Simulation summary

* amorphous In-Zn oxide (In:Zn = 2:1), In atom (with a share of the trapped electrons; neighbours O at 2.13, 2.13 and 2.33 Å; H at 2.24 Å; nearest metal In at 2.73 Å; 1.71 Å from the defect) at an O vacancy holding one H (charge -1; as H on metal; the missing O was bonded to 3 In; nearest metals In at 1.7 Å, In at 2.3 Å, In at 2.5 Å, In at 3.0 Å and In at 3.0 Å): HSE06 ΔSCF on r²SCAN geometries (remark: not checked against measurements; a learned potential made the glass; the structure isn't a minimum in HSE06; it may ionize in a larger cell; metals trap two of the electrons, and in HSE06 such forms are almost never as stable as charge +1; without the cell's charged background, about 0.2 eV higher per unit of positive charge) ΔEB(In 3d) with respect to the pristine-film In average -0.14 eV
* scission of surface-bound SiBr2CH3 into surface-bound CH3 and SiBr2 on W(110): rev-vdW-DF2 (remark: this method missed its lab check; the barrier may be far too high, as the path may not begin at the reactant's lowest pose; only an estimate, as no saddle converged; a reactant or product has no intact minimum; further bonds break past the saddle) Ea from the adsorbed reactant 1.69 eV
* hydroxylated monoclinic-phase HfO2(001) at 7.6 bridging OH per nm², reaction O-H* + O-Ta(NtBu)(NEt2)2* → (O)2Ta(NtBu)(NEt2)* + HNEt2 (later ligand exchange; following O-H* + Ta(NtBu)(NEt2)3 → O-Ta(NtBu)(NEt2)2* + HNEt2; the grafted Ta is bonded to two O and one OH of the surface), computational cell spanning 1.06 nm^2: transition-state theory on r²SCAN+rVV10 (remark: this method missed its lab check on barriers; the products lie above the transition state) decadic logarithm of the unimolecular rate constant in s⁻¹ for barrier crossing at 100 °C -1.7, decadic logarithm of the unimolecular rate constant in s⁻¹ for barrier crossing at 200 °C 1.4, decadic logarithm of the unimolecular rate constant in s⁻¹ for barrier crossing at 300 °C 3.4, decadic logarithm of the unimolecular rate constant in s⁻¹ for barrier crossing at 400 °C 4.8
* amorphous In-Ga-Zn oxide (In:Ga:Zn = 2:1:3), Zn atom (neighbours O at 1.94, 1.98 and 2.01 Å; H at 1.67 Å; nearest metal Zn at 2.79 Å; 1.67 Å from the defect) at an O vacancy holding one H (charge +1; as H on metal; the missing O was bonded to 1 In and 2 Zn; nearest metals Zn at 1.8 Å, In at 2.0 Å, Zn at 2.6 Å, Zn at 3.4 Å and Zn at 3.4 Å): LAK on r²SCAN geometries (remark: such values missed their lab check; a learned potential made the glass) zinc-67 quadrupolar coupling C_Q 25.1 MHz, asymmetry parameter of the nuclear quadrupole interaction 0.15
* wurtzite AlN, Y_{Al}-H_{i} associate, charge +1, Cs symmetry, local vibrational mode: the highest of 4, mainly a stretch of N-H: r²SCAN vibrational frequency in the harmonic approximation 3349 cm-1, harmonic vibrational frequency of the deuterated defect (H → D) 2444 cm-1, harmonic wavenumber after ¹⁴N → ¹⁵N isotope substitution at an N site 1.02 Å from the defect H atom 3342 cm-1
* SiO2 on Si(001) (model 3), Si vacancy with added 4 H (charge 0; 3.4 Å into the Si from the interface; nearest its centre are H at 1.1 Å, H at 1.2 Å and H at 1.2 Å) in a stack: PBEsol on HSE06 geometries (remark: atoms' shifts narrowly missed their lab check; one small model of the interface) initial-state Si 2p binding energy shift due to the defect, for a single atom 2.5 Å from the defect centre -0.29 eV, initial-state Si 2p binding energy shift due to the defect, for a single atom 2.6 Å from the defect centre -0.29 eV, defect-induced initial-state Si 2p binding-energy shift averaged over 2 atoms 2.7 Å from the defect center -0.35 eV, initial-state Si 2p binding energy shift due to the defect, for a single atom 3.7 Å from the defect centre 0.00 eV, initial-state Si 2p binding energy shift due to the defect, for a single atom 3.8 Å from the defect centre 0.00 eV, defect-induced initial-state Si 2p binding-energy shift averaged over 3 atoms 3.9 Å from the defect center -0.03 eV
* an O vacancy with added 2 H near the interface of SiO2 on 4H-SiC(11-20), 0.6 Å into the amorphous SiO2 from interface 1: HSE (remark: one site in one model; the passivant doesn't stay bonded at the defect) total spin magnetisation in charge state 0 0.00 μB
* amorphous oxide with a metal composition of In:Ga:Zn = 1:1:2, O atom (bonded to 2 Ga and 2 Zn; to 1 In, 1 Ga and 2 Zn without the defect; 2.94 Å from the defect) at interstitial H (charge -1; as a hydroxyl; nearest metals Zn at 2.4 Å, In at 2.6 Å, In at 2.7 Å, Ga at 2.9 Å and Zn at 2.9 Å): r²SCAN (remark: such values missed their lab check; a learned potential made the glass; it may ionize in a larger cell; metals trap two of the electrons, and in HSE06 such forms are almost never as stable as charge +1; includes a lasting rearrangement of the glass) C_Q (e²qQ/h) of ¹⁷O 2.47 MHz, asymmetry parameter of the nuclear quadrupole interaction 0.85